{"formula": "Pt1 S1 Se3 Zr1", "sg": "P3m1, #156", "case": "under biaxial strain of +2.25% in the (0001) plane, other dimensions fixed", "xc": "HSE06+D3(BJ)", "computed smallest valence-to-conduction band gap at the same k-point [eV]": 0.938, "E(ε) − E(0) [meV atom⁻¹]": 13.13, "average in-plane stress (tensile positive) [GPa]": 4.184}